Relaxed structures from a DFT study of Br on O's site in In2O3 (Ia-3)

They can include metastable forms, forms that only their symmetry keeps from distorting, and reference structures, such as a clean host or a free molecule. Many lattices were held, and may come from another functional. Learned potentials proposed many of the starting structures, and made any amorphous part.

A supercell with the defect (1 Br, 64 In and 95 O atoms, charge +2, net moment 1 μB), relaxed in HSE06:
160
Lattice="0 -10.157 -10.157 0 -10.157 10.157 -10.157 0 10.157" pbc="T T T"
In -2.317 -9.902 -7.358
O -1.006 -11.517 -6.539
O -1.36 -8.74 -5.943
In -2.547 -12.354 -5.079
O -1.423 -13.883 -4.126
O -3.656 -8.816 -4.127
O -4.104 -11.582 -3.728
O -1.335 -11.125 -3.704
O -0.938 -6.511 -3.746
In -2.161 -5.139 -2.619
In -2.205 -15.212 -2.538
In -2.882 -10.157 -2.55
In -5.077 -12.695 -2.192
O -3.739 -14.249 -1.42
O -0.977 -13.789 -1.351
O -6.432 -11.134 -1.426
O -1.338 -9.195 -1.433
O -0.954 -3.748 -1.366
O -4.112 -8.733 -1.349
O -1.418 -16.548 -0.974
O -3.664 -11.486 -0.968
O -1.427 -6.419 -0.966
In -2.62 -3.466 -0.075
In -5.07 -15.218 -0.001
In -0.004 -15.208 -0.002
In -2.54 -13.019 0.001
In -7.627 -12.36 -0.017
In -5.096 -10.157 -0.007
In -2.543 -7.976 -0.006
O -3.649 -16.545 0.972
O -1.412 -11.489 0.974
O -6.527 -8.829 0.982
O -3.658 -6.424 0.958
O -4.108 -13.788 1.346
O -6.103 -11.58 1.348
O -0.978 -8.734 1.338
O -4.17 -3.762 1.335
O -0.96 -18.897 1.399
O -1.338 -14.246 1.42
O -8.905 -11.127 1.423
O -3.749 -9.199 1.422
O -6.437 -6.081 1.453
O -1.315 -4.135 1.462
In -5.078 -7.65 2.208
In -2.874 -15.21 2.538
In -2.201 -10.159 2.543
In -7.275 -10.164 2.555
In -2.908 -5.129 2.589
In -5.083 -12.691 2.884
In -10.122 -7.575 2.908
In -0.006 -7.629 2.88
In -5.088 -2.543 2.88
O -6.425 -14.268 3.647
O -4.098 -16.648 3.728
O -1.338 -16.186 3.663
O -0.978 -11.579 3.739
O -3.742 -11.124 3.688
O -8.807 -9.185 3.655
O -4.122 -6.517 3.748
O -1.343 -6.057 3.661
O -6.416 -4.107 3.654
O -3.76 -0.952 3.7
O -9.174 -13.831 3.766
O -6.049 -8.748 3.752
O -3.665 -13.887 4.119
O -6.501 -11.506 4.119
O -1.431 -8.816 4.11
O -8.717 -6.412 4.116
O -3.663 -3.722 4.084
In -2.548 -17.389 5.097
In -5.087 -15.248 5.055
In -7.614 -13.05 5.08
In -2.538 -12.353 5.082
In -10.112 -10.168 5.083
In -5.083 -10.161 5.097
In 0 -10.156 5.064
In -7.603 -7.959 5.09
In -2.539 -7.274 5.082
In -10.138 -5.062 5.076
In -5.087 -5.075 5.086
In -0.004 -5.09 5.089
In -7.616 -2.885 5.081
In -5.111 -0.008 5.103
O -6.498 -16.588 6.041
O -8.724 -11.51 6.046
O -1.412 -13.884 6.05
O -3.655 -8.806 6.057
O -6.494 -6.423 6.056
O -6.072 -13.842 6.393
O -9.16 -8.745 6.423
O -0.984 -6.482 6.414
O -6.047 -3.653 6.419
O -6.422 -19.342 6.493
O -3.741 -16.217 6.481
O -8.823 -14.268 6.497
O -4.1 -11.573 6.486
O -1.341 -11.123 6.506
O -6.404 -9.189 6.522
O -3.733 -6.043 6.498
O -8.814 -4.098 6.516
In -5.08 -17.786 7.264
In -10.154 -12.694 7.272
In -5.068 -7.609 7.284
In -7.299 -15.261 7.593
In -7.947 -10.16 7.622
In -2.823 -10.083 7.581
In -7.263 -5.079 7.612
In -10.137 -17.717 7.92
In -5.151 -12.744 7.904
In -10.147 -7.642 7.958
O -3.829 -14.379 8.615
O -8.824 -16.182 8.741
O -6.373 -11.142 8.735
O -1.28 -9.118 8.743
O -8.795 -6.073 8.722
O -6.079 -16.679 8.799
O -9.157 -11.578 8.807
O -4.067 -8.753 8.834
O -6.029 -6.505 8.819
O -9.2 -1.379 8.827
O -8.629 -18.903 9.105
O -3.659 -11.508 9.137
O -6.518 -13.905 9.171
O -8.726 -8.826 9.187
O -6.512 -3.741 9.185
In -9.947 -20.095 10.138
In -7.604 -7.28 10.142
In -7.611 -17.403 10.173
In -5.176 -15.307 10.16
In -7.61 -12.355 10.165
In -10.151 -10.159 10.159
In -5.115 -10.096 10.171
In -2.52 -7.912 10.172
In -10.093 -5.131 10.151
Br -1.95 -11.338 10.756
O -8.723 -13.892 11.133
O -6.514 -8.806 11.135
O -8.738 -3.735 11.144
O -9.191 -16.652 11.493
O -6.009 -11.568 11.49
O -9.166 -6.515 11.503
O -8.795 -11.132 11.574
O -3.755 -9.104 11.625
O -6.42 -6.04 11.565
In -10.154 -12.688 12.355
In -5.108 -7.572 12.364
In -10.093 -2.595 12.423
In -7.965 -15.222 12.704
In -7.275 -10.156 12.704
In -7.945 -5.108 12.708
O -8.821 -9.189 13.806
O -9.18 -13.805 13.895
O -6.057 -8.731 13.891
O -6.507 -11.505 14.257
O -8.743 -6.423 14.262
In -7.624 -7.963 15.224
O -8.742 -11.504 16.202
O -9.189 -8.732 16.563
In -10.156 -12.686 17.439
In -7.944 -10.172 17.728
